SG4 run on PtCu (P4/nmm) finished: ab-plane ρ × λ = 6.011 10⁻¹⁶ Ω m², (ρλ)_c = 12.88 10⁻¹⁶ Ω m²
HSE06+D3(BJ) run on Hf2NbTe2 (I4/mmm) finished: DOS within ~0.2 eV of EF = 0.389 states/eV per atom